Simulation summary

La$_2$Ni$_2$Se$_5$ (P2$_1$/m, No. 11) was studied in r2SCAN+rVV10, where its volume per atom equals 22.0 Å^3/atom.
La$_2$FeTe$_4$ (Immm, No. 71) was studied in r2SCAN+rVV10, where its volume per atom equals 29.2 Å^3/atom.
Mn$_2$AsTe (I4/mmm, No. 139) was studied in r2SCAN, where its volume per atom equals 27.0 Å^3/atom.
Li$_2$RhGeO$_6$ (Pnn2, No. 34) was studied in r2SCAN, where its volume per atom equals 9.8 Å^3/atom.
Sr2LaGaS5 (P21/c) was studied in r2SCAN, where its volume per atom equals 24.6 Å^3/atom.
Within r2SCAN, KOsBeH7 (P-1) is found to have a volume per atom of 11.1 Å^3/atom.
Within r2SCAN, Ca$_3$LaHfTa$_3$O$_{14}$ (R-3m, No. 166) is found to have a volume per atom of 13.3 Å^3/atom.
Within r2SCAN, Ba$_3$MgMn$_6$Cu$_2$As$_6$Te$_2$ (Imm2, No. 44) is found to have a volume per atom of 23.8 Å^3/atom.
Within r2SCAN+rVV10, Sc$_3$Se$_5$ (Cmcm, No. 63) is found to have a volume per atom of 24.8 Å^3/atom.
Li$_4$SnTe$_4$ (Aea2, No. 41) was studied in HSE06, where its volume per atom equals 30.2 Å^3/atom.
SbAsSe4 (P-3m1) was studied in r2SCAN+rVV10, where its volume per atom equals 24.7 Å^3/atom.
KBaMn4Cu2As5 (I4mm) was studied in r2SCAN, where its volume per atom equals 21.6 Å^3/atom.
BaCo$_2$C$_2$ (P4/mbm, No. 127) was studied in r2SCAN, where its volume per atom equals 17.5 Å^3/atom.
KAlTe2 (I-42d) was studied in r2SCAN, where its volume per atom equals 36.4 Å^3/atom.
Within r2SCAN, V$_2$O (C2/m, No. 12) is found to have a volume per atom of 10.8 Å^3/atom.
Within r2SCAN, NbMoSn$_2$ (P2$_1$, No. 4) is found to have a volume per atom of 19.3 Å^3/atom.